Simulation summary

BiAs2ScSe2Te4 in Pm
functional: r²SCAN+rVV10
harmonic average of the effective mass of holes over crystal directions: 0.281 m_e

Pt4Ni3Sn intermetallic in I4/mmm, spins antiparallel between neighbouring (100) planes
functional: HSE06 hybrid DFT
remark: doubtful: it includes the strain energy of another functional's geometry
total energy relative to the FM-initialised calculation: 93.61 meV per Ni atom

baddeleyite (ZrO2)
functional: HLE17
CBM effective mass: 1.84 m_e

Mn4SnC2As in P-6m2
functional: HSEsol
remark: not the ground state
DOS within ~0.2 eV of E_F: 0.379 states/eV per atom
spin polarization near E_F: 4.55 %
maximum local spin moment: 3.454 μ_B

Y2BiTe (yttrium bismuth telluride) in Fd-3m
functional: DFT (PBEsol)
volume per atom: 29.3 Å³/atom

Sc3Zn4Si2 (scandium zinc silicide) in P-62m
functional: r2SCAN meta-GGA
lattice parameter a: 6.461 Å
cell length c: 4.087 Å
density: 5.087 g/cm³
avg. NN distance r_NN: 2.605 Å

SbAs in Pmma, Pmma site ordering, fraction of unlike pairs = 33%
functional: r²SCAN+rVV10
remark: doubtful
DOS within ~0.4 eV of E_F: 0.179 states/eV per atom

Ca3GeO in Imma, uniaxially strained by -1% along [100]
functional: HSE06 hybrid DFT
longest Ca–X distance (X = first-shell neighbor): 2.373 Å
average transverse strain: 0.167 %

Pt2Co4Pd intermetallic in R3m
functional: DFT (PBEsol)
remark: doubtful: the average over energy may be far from the value at the Fermi level itself, and can even change the other way
DOS within ~0.2 eV of E_F: 1.081 states/eV per atom

HfTiAu8Zn6 intermetallic in Cmmm, uniaxially strained by +2.4% along [100]
functional: MACE-MPA-0 (machine-learned potential)
volume per atom: 16.7 Å³/atom

chalcopyrite CuAlSe2, uniaxially strained by -0.5% along [001]
functional: HSE06 hybrid DFT
CBM effective mass: 0.16 m_e

Mg3ZnCd2S4Se2 in P1
functional: r²SCAN-L
theoretical E_g^dir: 2.500 eV

CdI2-type HfS2, uniaxially strained by +1% along [0001]
functional: HSE12
theoretical E_g^dir: 3.173 eV
harmonic average of the effective mass of holes over crystal directions: 0.364 m_e

Cd7ZnSeTe7 in R3m, +2% biaxial strain parallel to (0001)
functional: MACE-MPA-0 (machine-learned potential)
volume per atom: 36.0 Å³/atom

Cu2CrSe4 (copper chromium selenide) in Aem2
functional: r²SCAN+rVV10
DOS within ~0.4 eV of E_F: 0.584 states/eV per atom
spin polarization near E_F: 23.48 %
maximum local spin moment: 1.960 μ_B

VPdN2 (vanadium palladium nitride) in I-42d
functional: r2SCAN meta-GGA
density: 6.465 g/cm³
avg. NN distance r_NN: 1.911 Å
lattice parameter a: 4.656 Å
cell length c: 8.788 Å
average V-site bond length (4 nearest neighbors): 1.831 Å

Al5N2P2Bi in I-4m2
functional: r2SCAN meta-GGA
volume per atom: 17.4 Å³/atom

DyCu2Pb2 intermetallic in I4/mmm
functional: r2SCAN meta-GGA
maximum local spin moment: 4.563 μ_B

L10 NiPt in P4/mmm
functional: DFT (PBEsol)
total magnetic moment per atom: 0.47 μB per atom
expt.: NiPt (disordered, Fm-3m): saturation moment per atom = 0.25 μB (disordered, vibrating sample magnetometer)

Al3Se2S in P3m1
functional: SG4
theoretical bandgap: 1.08 eV

Ti2MnRh2CoAl2 in P-4m2
functional: N12
formation energy from the elements: -0.77 eV atom⁻¹

MgHg3S2Se2 in R3m, -2% biaxial strain parallel to (0001)
functional: DFT (PBEsol)
volume per atom: 25.9 Å³/atom

Fe3Al intermetallic in Fm-3m
functional: MS-B86bl
theoretical bandgap: 0.00 eV
expt.: band gap = 0 eV (metallic, no gap)

NbMo2Se4Te2 in P-6m2, uniaxially strained by -0.8% along [11-20]
functional: r²SCAN+D3(BJ)
total magnetic moment per atom: 0.10 μB per atom

Cu2CdSnS3Se in Cm, Cm site ordering, fraction of unlike pairs = 50%
functional: PET-OMAD-S (machine-learned potential)
volume per atom: 21.6 Å³/atom

TiSnPtSe6 in P312, at 6 GPa
functional: r²SCAN+rVV10
volume per atom: 21.2 Å³/atom

B19 MoRh in Pmma
functional: vdW-DF3-opt2
DOS within ~0.2 eV of E_F: 0.805 states/eV per atom
average electron speed at the Fermi level: 5.031 10⁵ m/s

ZrRu8 intermetallic in I4/mmm
functional: PET-OMat-S (machine-learned potential)
bulk modulus: 241 GPa

Mg2YbWO6 (magnesium ytterbium tungsten oxide) in R3
functional: SevenNet-0 (machine-learned potential)
volume per atom: 11.6 Å³/atom

InAlPSb in P222_1
functional: optPBE-vdW
frequency of the lowest Γ-point optical mode (negative values denote imaginary frequencies): 44.83 cm^-1

Ca2AlBiO6 (calcium aluminum bismuth oxide) in Fm-3m
functional: SCAN0
theoretical E_g^dir: 3.502 eV

Mg2HfGeO6 in R3
functional: DFT (PBEsol)
CBM effective mass: 0.45 m_e